Simulation summary

1. gaseous MoEtCl3, name: trichloro(ethyl)molybdenum: binary-encounter-Bethe (BEB) theory on G0W0 levels//ωB97X-D3(BJ) (remark: not checked against measurements) total EI cross section (70 eV) 21.5 Å², total EI cross section (100 eV) 20.7 Å², total EI cross section (200 eV) 16.1 Å², total EI cross section (500 eV) 9.31 Å², total EI cross section (1000 eV) 5.60 Å²
2. gaseous triaz, name: the neutral radical of the 1,3-diisopropyltriazenido ligand: binary-encounter-Bethe (BEB) theory on G0W0 levels//ωB97X-D3(BJ) (remark: not checked against measurements) total EI cross section (70 eV) 23.1 Å², total EI cross section (100 eV) 22.6 Å², total EI cross section (200 eV) 18.1 Å², total EI cross section (500 eV) 10.7 Å², total EI cross section (1000 eV) 6.47 Å²
3. gaseous Si(NCO)2, name: bis(isocyanato)silicon: binary-encounter-Bethe (BEB) theory on G0W0 levels//ωB97X-D3(BJ) (remark: not checked against measurements) total EI cross section (70 eV) 11.9 Å², total EI cross section (100 eV) 11.9 Å², total EI cross section (200 eV) 9.92 Å², total EI cross section (500 eV) 6.04 Å², total EI cross section (1000 eV) 3.72 Å²
4. gaseous FeO, name: iron monoxide: binary-encounter-Bethe (BEB) theory on G0W0 levels//ωB97X-D3(BJ) (remark: not checked against measurements) total EI cross section (70 eV) 6.22 Å², total EI cross section (100 eV) 6.36 Å², total EI cross section (200 eV) 5.64 Å², total EI cross section (500 eV) 3.73 Å², total EI cross section (1000 eV) 2.38 Å²
5. gaseous Ge(NH2)4, name: tetraaminogermane: binary-encounter-Bethe (BEB) theory on G0W0 levels//ωB97X-D3(BJ) (remark: not checked against measurements) total EI cross section (70 eV) 14.7 Å², total EI cross section (100 eV) 14.3 Å², total EI cross section (200 eV) 11.4 Å², total EI cross section (500 eV) 6.71 Å², total EI cross section (1000 eV) 4.06 Å²
6. gaseous Si(SiCl3)Cl2, name: dichloro(trichlorosilyl)silicon: binary-encounter-Bethe (BEB) theory on G0W0 levels//ωB97X-D3(BJ) (remark: not checked against measurements) total EI cross section (70 eV) 22.5 Å², total EI cross section (100 eV) 21.4 Å², total EI cross section (200 eV) 16.2 Å², total EI cross section (500 eV) 9.19 Å², total EI cross section (1000 eV) 5.48 Å²
7. gaseous AgS, name: silver monosulfide: binary-encounter-Bethe (BEB) theory on G0W0 levels//ωB97X-D3(BJ) (remark: not checked against measurements) total EI cross section (70 eV) 10.2 Å², total EI cross section (100 eV) 9.75 Å², total EI cross section (200 eV) 7.76 Å², total EI cross section (500 eV) 4.64 Å², total EI cross section (1000 eV) 2.84 Å²
8. gaseous ZrPh(OMe)3, name: trimethoxo(phenyl)zirconium: binary-encounter-Bethe (BEB) theory on Hartree-Fock orbitals with an ωB97M-V threshold (remark: not checked against measurements) total EI cross section (70 eV) 29.3 Å², total EI cross section (100 eV) 29.0 Å², total EI cross section (200 eV) 23.5 Å², total EI cross section (500 eV) 14.0 Å², total EI cross section (1000 eV) 8.57 Å²
9. gaseous PCl2(SMe), name: dichloro(methanethiolato)phosphine: binary-encounter-Bethe (BEB) theory on G0W0 levels//ωB97X-D3(BJ) (remark: not checked against measurements) total EI cross section (70 eV) 17.3 Å², total EI cross section (100 eV) 16.4 Å², total EI cross section (200 eV) 12.4 Å², total EI cross section (500 eV) 7.02 Å², total EI cross section (1000 eV) 4.18 Å²
10. gaseous ZnMe(tBu), name: (tert-butyl)(methyl)zinc: binary-encounter-Bethe (BEB) theory on G0W0 levels//ωB97X-D3(BJ) (remark: not checked against measurements) total EI cross section (70 eV) 18.3 Å², total EI cross section (100 eV) 17.9 Å², total EI cross section (200 eV) 14.6 Å², total EI cross section (500 eV) 8.91 Å², total EI cross section (1000 eV) 5.54 Å²